At the HSE06 hybrid DFT level, a neutral Al vacancy (11-fold site) in Ag2Cu3Al8 (Cmmm) (26 atoms per supercell) shows a density of states within about 0.4 eV of the Fermi level of 0.230 states/eV per atom. At the DFT-LDA level, Mg8Ag2In (Imm2) shows a density of states within about 0.4 eV of the Fermi level of 0.308 states/eV per atom. At the BEEF-vdW level, the (010) surface of InGaB2As4 (P1) (3.7 Å film) (remark: doubtful: it includes the strain energy of another functional's geometry) shows a surface energy of 0.41 J/m². At the HSE12 level, Ag3CuIn(100) (Pnma) (13.9 Å thick film) shows a computed band gap of 0.00 eV. At the r2SCAN meta-GGA level, Sn incorporated on the As sublattice (site 4 of 4) in In3Al2PAs4 (Imm2) (substitution level 1/20) (remark: doubtful: the moment doesn't fit the electron count, so bands are partly filled on this k-mesh) shows a net spin moment of the cell of 0.505 μB and a largest spin moment on one atom of 0.081 μB. According to MACE-MPA-0 (machine-learned potential), RhCo (C2/m) has a bulk modulus of 220 GPa. According to r2SCAN meta-GGA, WMoSiGe3 (Amm2) has a density of states within about 0.4 eV of the Fermi level of 0.177 states/eV per atom. According to DFT (PBEsol), HfTa2NbN4 (P3m1) has a lowest optical phonon at the zone centre (negative if imaginary) of 85.78 cm⁻¹. At the DFT-LDA level, SrY3Zn4 (P4/mmm) shows a density of states within about 0.4 eV of the Fermi level of 0.837 states/eV per atom. At the DFT-LDA level, Sc2Ag2HfZrS8 (C2/m) (remark: doubtful: it includes the strain energy of another functional's geometry) shows an energy of mixing from ScAgZrS4 and ScAgHfS4 in the Imma structure of 0.187 meV/atom. At the PET-MAD-S 1.6 (machine-learned potential) level, a neutral Al vacancy (12-fold site) in Nb3CrAl2C2 (P3m1) (32-atom cell, from the pure elements) shows a defect formation energy of 3.30 eV. According to optB86b-vdW, Cr5Al(010) (Cmmm) (12.1 Å thick film) (remark: doubtful) has a density of states within about 0.2 eV of the Fermi level of 0.745 states/eV per atom, a spin polarisation near the Fermi level of -5.70 % and a largest spin moment on one atom of 2.356 μB. At the HISS level, Na3PuO4 (Fmmm) shows a computed widest gap near the Fermi level of 3.654 eV, a computed gap between filled and empty levels of 3.654 eV and a largest spin moment on one atom of 2.729 μB. At the MACE-MPA-0 (machine-learned potential) level, Pt incorporated on the Rh sublattice (site 1 of 3) in Sr2Rh4CuSb3 (C222) (substitution level 1/12) shows a substitution energy of 0.01 eV. According to vdW-DF3-opt2, ZrTaSi (P4/nmm) (remark: doubtful) has a density of states within about 0.2 eV of the Fermi level of 0.399 states/eV per atom. At the SevenNet-0 (machine-learned potential) level, CuGeAsS (R3m) (remark: without LO-TO splitting) shows a top optical phonon of 346 cm⁻¹. According to HSE06 hybrid DFT, Pb incorporated on the Na sublattice (site 1 of 2) in KNa2LaCl6 (R3) (substitution level 1/6) (remark: doubtful: it includes the strain energy of another functional's geometry) has a substitution energy of 3.52 eV. According to r²SCAN+SOC, SnGe3(110) (Imm2) (H-terminated 11.9 Å slab) (remark: doubtful: it includes the strain energy of another functional's geometry) has a surface energy relative to the bulk and H2 molecules of 0.434 J/m². At the HSEsol level, Ag4CuAl3(110) (P2/m) (9.8 Å thick film) shows a work function of 4.61 eV. At the GAM level, CaCoGa4 (P2_1/m) shows a density of states within about 0.4 eV of the Fermi level of 0.532 states/eV per atom. According to DFT (PBEsol), Cr6FeCoB4 (Amm2) has a volume of 8.9 Å³ per atom. According to HSE06+D3(BJ), Ga incorporated on the Sb sublattice (site 2 of 3) in δ-Sb2Te (substitution level 1/24) has a density of states within about 0.4 eV of the Fermi level of 0.165 states/eV per atom. According to mBEEF, Ca2LaIr (Pnma) has a computed band gap of 0.00 eV. According to rev-vdW-DF2, Bi incorporated on the Se sublattice (site 1 of 4) in HfSeTe (P3m1) (substitution level 1/16) has a density of states within about 0.4 eV of the Fermi level of 0.235 states/eV per atom. At the DFT (PBEsol) level, the (001) surface of TiAl2 (I41/amd) (6.0 Å film) shows a surface energy of 1.76 J/m². According to DFT (PBEsol), YSc3Ni4 (R-3m) has an energy of formation of -0.45 eV per atom. According to HSE06 hybrid DFT, Pb4SnTe5(100) (I4/mmm) (9.1 Å thick film) has a mean distance to the nearest neighbour of 3.037 Å, a distance between the film's outermost nuclei of 7.214 Å and a shortest distance between two atoms of 2.992 Å. At the r2SCAN meta-GGA level, CaSc4Ni5(110) (P4/mmm) (9.0 Å thick film) shows a work function of 3.33 eV. According to HSE06 hybrid DFT, RbAgHgSe2(010) (C2/m) (8.8 Å thick film) has a computed smallest direct gap of 2.018 eV. According to HSE06 hybrid DFT, TiIrAu(100) (C2/m) (4.4 Å thick film) (remark: doubtful) has a density of states within about 0.2 eV of the Fermi level of 0.492 states/eV per atom. At the r2SCAN meta-GGA level, Sb2OSSe (C2/m) shows a hole mass (harmonic mean over directions) of 0.899 m_e. At the DFT (PBEsol) level, the (001) surface of SrMgZn (P4/nmm) (8.0 Å film) shows a surface energy of 0.41 J/m².